A Zn atom (with a share of the trapped electrons; neighbours O at 2.01, 2.07 and 2.16 Å; nearest metal Zn at 2.44 Å; 1.72 Å from the defect) at an O vacancy (charge 0; the missing O was bonded to 4 Zn; nearest metals Zn at 1.5 Å, Zn at 1.7 Å, Zn at 2.4 Å, Zn at 2.9 Å and Zn at 3.0 Å) in amorphous oxide of Ga and Zn in the atomic ratio 1:5 was studied in LAK ΔSCF on r²SCAN geometries (remark: not checked against measurements; a learned potential made the glass; includes a lasting rearrangement of the glass), where its core-electron binding energy shift ΔCEBE of Zn 2p from the Zn mean in the defect-free film equals -0.40 eV.
The nearest metal to an H on metal at an O vacancy holding one H (charge -1; with two electrons trapped on metals) in non-crystalline InGaZnO4 formed by cooling at 270 kelvin per picosecond was studied in HSE06 ΔSCF on r²SCAN geometries (remark: not checked against measurements; a learned potential made the glass; without the cell's charged background, about 0.2 eV higher per unit of positive charge; most sites may ionize in a larger cell; most sites include a lasting rearrangement of the glass; most sites are probably less stable than at charge +1), where its avg. ΔBE(Zn 2p) (9 Zn sites, vs. mean Zn BE of the defect-free film) equals 0.22 eV, its lowest Zn 2p chemical shift from the mean zinc binding energy in the defect-free film (9 sites where the atom is zinc) equals -0.03 eV and its highest Zn 2p core-level shift among 9 Zn sites, relative to the mean Zn 2p binding energy of the defect-free film equals 0.68 eV.
A Zn atom (with a share of the trapped electrons; neighbours O at 1.93, 2.08 and 2.13 Å; nearest metal Zn at 2.46 Å; 1.64 Å from the defect) at an O vacancy with one H 2.7 Å away (charge -1; as H on metal; the missing O was bonded to 1 In and 3 Zn; the metals nearest to the vacant site are Zn at 1.6 Å, Zn at 1.8 Å, In at 2.0 Å, Zn at 2.2 Å and Zn at 3.1 Å) in In-Ga-Zn oxide (amorphous, 5:1:6 metal atomic ratio) was studied in LAK ΔSCF on r²SCAN geometries (remark: not checked against measurements; a learned potential made the glass; it may ionize in a larger cell; metals trap two of the electrons, and in HSE06 such forms are almost never as stable as charge +1; without the cell's charged background, about 0.2 eV higher per unit of positive charge), where its core-electron binding energy shift ΔCEBE of Zn 2p from the Zn mean in the defect-free film equals -0.28 eV.
A Zn atom (neighbours O at 1.87, 1.95 and 2.16 Å; H at 1.60 Å; nearest metal Zn at 2.61 Å; 1.6 Å from the defect) at an O vacancy holding two H (charge 0; as two H on metals; the missing O was bonded to 1 In and 2 Zn; nearest metals Zn at 2.0 Å, In at 2.1 Å, Zn at 2.3 Å, In at 3.4 Å and In at 3.4 Å) in amorphous oxide of In and Zn in the atomic ratio 2:1 was studied in HSE06 ΔSCF on r²SCAN geometries (remark: not checked against measurements; a learned potential made the glass), where its core-electron binding energy shift ΔCEBE of Zn 2p from the Zn mean in the defect-free film equals 0.31 eV.
A Zn atom (with a share of the trapped electrons; neighbours O at 2.00, 2.01 and 2.03 Å; nearest metal Zn at 2.53 Å; 4.54 Å from the defect) at interstitial H (charge -1; as a hydroxyl; nearest metals Zn at 2.4 Å, Ga at 2.6 Å, Zn at 2.6 Å, Ga at 2.6 Å and Zn at 3.0 Å) in amorphous oxide of Ga and Zn in the atomic ratio 1:2 was studied in LAK ΔSCF on r²SCAN geometries (remark: not checked against measurements; a learned potential made the glass; metals trap two of the electrons, and in HSE06 such forms are almost never as stable as charge +1; without the cell's charged background, about 0.2 eV higher per unit of positive charge), where its core-electron binding energy shift ΔCEBE of Zn 2p from the Zn mean in the defect-free film equals -0.35 eV.
A Zn atom (neighbours O at 1.94, 1.95 and 1.96 Å; H at 1.78 Å; nearest metal Zn at 3.12 Å; 1.78 Å from the defect) at an O vacancy with two H 4.1 and 4.2 Å away (charge 0; as two H on metals; the missing O was bonded to 4 In; the metals nearest to the vacant site are In at 2.3 Å, In at 2.6 Å, In at 2.6 Å, In at 2.8 Å and Zn at 3.0 Å) in amorphous In-Zn oxide (In:Zn = 1:2) was studied in r²SCAN ΔSCF (remark: not checked against measurements; a learned potential made the glass), where its core-electron binding energy shift ΔCEBE of Zn 2p from the Zn mean in the defect-free film equals 0.11 eV.
Within r²SCAN ΔSCF, a Zn atom (neighbours O at 1.83, 1.93 and 1.95 Å; nearest metal Zn at 2.93 Å; 2.17 Å from the defect) at an O vacancy (charge +2; the missing O was bonded to 2 Ga and 1 Zn; nearest metals Zn at 2.2 Å, Ga at 2.9 Å, Ga at 3.4 Å, Ga at 3.4 Å and Zn at 3.4 Å) in amorphous Ga-Zn oxide (Ga:Zn = 2:1) (remark: not checked against measurements; a learned potential made the glass; includes a lasting rearrangement of the glass; without the cell's charged background, about 0.2 eV higher per unit of positive charge) is found to have a core-electron binding energy shift ΔCEBE of Zn 2p from the Zn mean in the defect-free film of 1.08 eV.
Within HSE06 ΔSCF on r²SCAN geometries, a Zn atom (neighbours O at 2.01, 2.03 and 2.07 Å; H at 1.73 Å; nearest metal Zn at 3.06 Å; 1.73 Å from the defect) at an O vacancy holding one H (charge -1; as H on metal; the missing O was bonded to 1 In and 2 Zn; nearest metals Zn at 1.7 Å, In at 1.9 Å, Zn at 2.0 Å, Zn at 3.1 Å and Zn at 3.4 Å) in amorphous oxide of In and Zn in the atomic ratio 1:1 (remark: not checked against measurements; a learned potential made the glass; it may ionize in a larger cell; metals trap two of the electrons, and in HSE06 such forms are almost never as stable as charge +1; without the cell's charged background, about 0.2 eV higher per unit of positive charge) is found to have a core-electron binding energy shift ΔCEBE of Zn 2p from the Zn mean in the defect-free film of 0.23 eV.